DFT results

* monoclinic Rh₂AsBi [P2₁/c, monoclinic], neutral As-on-Bi antisite defect (AsBi), 32-atom cell, from the pure elements: BEEF-vdW (remark: doubtful: it includes the strain energy of another functional's geometry) formation energy -0.29 eV
* monoclinic AlPS₄ [C2/m, monoclinic], neutral S vacancy defect (VS) (3-fold site), 48-atom cell, from the pure elements: vdW-DF2 (remark: doubtful: it includes the strain energy of another functional's geometry) formation energy 0.74 eV
* monoclinic BiYLi₂Te₄ [P2/m, monoclinic], neutral Li-on-Te antisite defect (LiTe) (next to 2 Bi, 3 Li and 1 Y), 32-atom cell, from the pure elements: PET-OMat-S (machine-learned potential) formation energy 1.30 eV
* rhombohedral GaCo₃Sc₂ [R3̄m, rhombohedral], neutral Ga vacancy defect (VGa), 24-atom cell, from the pure elements: PET-OMat-S (machine-learned potential) formation energy 2.71 eV
* hexagonal AuSrAs [P6̄m2, hexagonal], neutral interstitial O (Oᵢ), 36-atom cell, from the pure elements: SOGGA (remark: doubtful: it includes the strain energy of another functional's geometry) formation energy -2.37 eV
* UPdSb2 [P4/nmm], neutral Pd-on-Sb antisite (4-fold site), 32-atom cell, from the pure elements: r2SCAN (remark: doubtful: it includes the strain energy of another functional's geometry) formation energy -0.67 eV
* monoclinic Al₂CuY [C2/m, monoclinic], neutral interstitial O (Oᵢ), 36-atom cell, from the pure elements: r2SCAN formation energy -3.78 eV
* Nb6InS8 [P3], neutral S-on-Nb antisite (site 1 of 2), 30-atom cell, from the pure elements: r2SCAN-L (remark: doubtful: it includes the strain energy of another functional's geometry) formation energy 3.26 eV
* tetragonal CuPt₇Ca₂P₃ [I4̄m2, tetragonal], neutral P vacancy defect (VP) (5-fold site), 26-atom cell, from the pure elements: SOGGA (remark: doubtful: it includes the strain energy of another functional's geometry) formation energy 3.88 eV
* YScInN3 [C2], neutral Sc-on-Y antisite (site 2 of 2), 48-atom cell, from the pure elements: HSE06 (remark: doubtful: it includes the strain energy of another functional's geometry) formation energy -0.35 eV
* Ca2RhAu3Ga4 [P-4m2], neutral Rh-on-Au antisite (5-fold site), 30-atom cell, from the pure elements: PBEsol formation energy -0.14 eV
* tetragonal Ga₂CoMn [I4/mmm, tetragonal], neutral Co vacancy defect (VCo), 32-atom cell, from the pure elements: SevenNet-l3i5 (machine-learned potential) (remark: doubtful: it relaxed to a cell whose proportions differ from the given one's by over 8%) formation energy 0.46 eV
* trigonal Sn₂Pd₆P [P31m, trigonal], neutral interstitial C (Cᵢ), 27-atom cell, from the pure elements: PBEsol formation energy 3.82 eV
* rhombohedral TiW₂Si₂C₅ [R3m, rhombohedral], neutral W-on-Si antisite defect (WSi) (site 1 of 2), 40-atom cell, from the pure elements: r2SCAN formation energy 1.59 eV
* monoclinic BiSBr [P2₁/m, monoclinic], neutral interstitial Li (Liᵢ), 24-atom cell, from the pure elements: r2SCAN+D3(BJ) formation energy -1.22 eV
* ZnTiO3 [P-1], neutral O vacancy (4-fold site), 30-atom cell, from the pure elements: AM05 (remark: doubtful: it includes the strain energy of another functional's geometry) formation energy 4.80 eV
* monoclinic Os₂USi₂ [C2/m, monoclinic], neutral Os vacancy defect (VOs), 30-atom cell, from the pure elements: PBEsol formation energy 1.83 eV
* monoclinic SnZrS₂Se₂ [Cc, monoclinic], neutral S vacancy defect (VS) (3-fold site), 24-atom cell, from the pure elements: PET-MAD-S 1.6 (machine-learned potential) formation energy 1.70 eV
* trigonal Sn₅NiY₃ [P31m, trigonal], neutral Sn vacancy defect (VSn) (9-fold site), 27-atom cell, from the pure elements: LDA (remark: doubtful: it includes the strain energy of another functional's geometry) formation energy 1.18 eV
* rhombohedral ZnAu₂PtBa₆ [R3, rhombohedral], neutral Au vacancy defect (VAu) (next to 6 Ba and 1 Pt), 30-atom cell, from the pure elements: vdW-DF2 (remark: doubtful: it includes the strain energy of another functional's geometry) formation energy 1.89 eV
* trigonal TaSc₂Ba₃O₉ [P3̄m1, trigonal], neutral interstitial Ta (Taᵢ), 30-atom cell, from the pure elements: LDA (remark: doubtful: it includes the strain energy of another functional's geometry) formation energy 0.11 eV
* trigonal Al₃RhIr₂Zr₃ [P31m, trigonal], neutral Al-on-Zr antisite defect (AlZr), 27-atom cell, from the pure elements: r2SCAN+SOC (remark: doubtful: it includes the strain energy of another functional's geometry) formation energy 1.16 eV
* Ca3MgO4 [P4/mmm], neutral O vacancy (next to 2 Ca and 4 Mg), 32-atom cell, from the pure elements: PBEsol formation energy 6.07 eV
* orthorhombic Zr₆NO₂ [Pnnm, orthorhombic], neutral N vacancy defect (VN), 36-atom cell, from the pure elements: SevenNet-l3i5 (machine-learned potential) formation energy 3.25 eV